First-principles data

We ran ωB97M-V//ωB97X-D3(BJ) on the gas-phase dissociative ionization e⁻ + W(NtBu)2(NMe2) → W(NtBu)2⁺ + NMe2 + 2 e⁻ (remark: not checked against measurements) and found that its thermochemical threshold energy at 0 K is 10.63 eV.

We ran ωB97M-V//ωB97X-D3(BJ) on the gas-phase dissociative electron attachment e⁻ + Zr(OtBu)4 → Zr(OtBu)3⁻ + OtBu (remark: not checked against measurements) and found that its thermochemical threshold energy at 0 K is 4.72 eV.

We ran r2SCAN-D4//ωB97X-D3(BJ) on the gas-phase dissociative electron attachment e⁻ + Ge(OEt)4 → Ge(OEt)3 + OEt⁻ (remark: not checked against measurements) and found that its thermochemical threshold energy at 0 K is 2.07 eV.

When the gas-phase ion-pair formation e⁻ + Ta(O)Me2 → TaMe2⁺ + O⁻ + e⁻ is calculated with B2GP-PLYP-D3(BJ)//ωB97X-D3(BJ) (remark: not checked against measurements), the thermochemical threshold energy at 0 K is 13.61 eV.

When the gas-phase dissociative electron attachment e⁻ + SnMe(OH)3 → Sn(OH)3 + CH3⁻ is calculated with ωB97M-V//ωB97X-D3(BJ) (remark: not checked against measurements), the thermochemical threshold energy at 0 K is 2.89 eV.

When the gas-phase dissociative electron attachment e⁻ + CF3CH2I → CH2ICF2 + F⁻ (parent molecule: 1,1,1-trifluoro-2-iodoethane) is calculated with B2GP-PLYP-D3(BJ)//ωB97X-D3(BJ) (remark: not checked against measurements), the thermochemical threshold energy at 0 K is 1.73 eV.

When the gas-phase ion-pair formation e⁻ + ZnMe(Me-amd) → Zn(Me-amd)⁺ + CH3⁻ + e⁻ (Me-amd: N,N'-dimethylacetamidinato) is calculated with r2SCAN-D4//ωB97X-D3(BJ) (remark: not checked against measurements), the thermochemical threshold energy at 0 K is 9.71 eV.

We ran PBE0-D3(BJ)//ωB97X-D3(BJ) on the gas-phase ion-pair formation e⁻ + CMe4 → CH2tBu⁺ (rearranged) + H⁻ + e⁻ (parent molecule: neopentane) (remark: not checked against measurements) and found that its thermochemical threshold energy at 0 K is 10.03 eV.

We ran B2GP-PLYP-D3(BJ)//ωB97X-D3(BJ) on the loss of H⁻ on electron attachment to an isolated CH₃CF=CH₂ molecule to leave neutral CH₂CFCH₂ (parent molecule: 2-fluoropropene) (remark: not checked against measurements) and found that its thermochemical threshold energy at 0 K is 3.23 eV.

We ran B2GP-PLYP-D3(BJ)//ωB97X-D3(BJ) on the dissociative ionization channel e⁻ + Al(OSiH₃) → SiH₃O⁺ + Al + 2e⁻ (gas phase, rearranged cation) (remark: not checked against measurements) and found that its thermochemical threshold energy at 0 K is 12.10 eV.

When the gas-phase dissociative electron attachment e⁻ + BHMe → BH⁻ + CH3 is calculated with B2GP-PLYP-D3(BJ)//ωB97X-D3(BJ) (remark: not checked against measurements), the thermochemical threshold energy at 0 K is 3.49 eV.

We ran PBE0-D3(BJ)//ωB97X-D3(BJ) on the gas-phase reaction e + SiF₃(OCH₂CF₃) → SiF₂(OCH₂CF₃)⁺ + F + 2e with rearrangement of the fragment ion (remark: not checked against measurements) and found that its thermochemical threshold energy at 0 K is 13.38 eV.

We ran r2SCAN-D4//ωB97X-D3(BJ) on the gas-phase ion-pair formation e⁻ + AuMe2(PMe3) → AuMe(PMe3)⁺ + CH3⁻ + e⁻ (remark: not checked against measurements) and found that its thermochemical threshold energy at 0 K is 7.95 eV.

When the gas-phase dissociative ionization e⁻ + SiHI → SiI⁺ + H + 2 e⁻ is calculated with CCSD(T)//ωB97X-D3(BJ) (remark: not checked against measurements), the thermochemical threshold energy at 0 K is 10.22 eV.

When the electron-attachment-induced cleavage of vapor-phase SiH(SiH₃)₂ into neutral Si(SiH₃)₂ and the atomic hydrogen anion is calculated with B2GP-PLYP-D3(BJ)//ωB97X-D3(BJ) (remark: not checked against measurements), the thermochemical threshold energy at 0 K is 2.57 eV.

We ran PBE0-D3(BJ)//ωB97X-D3(BJ) on dissociative electron capture by gaseous BClBr to give BBr⁻ and atomic chlorine (remark: not checked against measurements) and found that its thermochemical threshold energy at 0 K is 3.48 eV.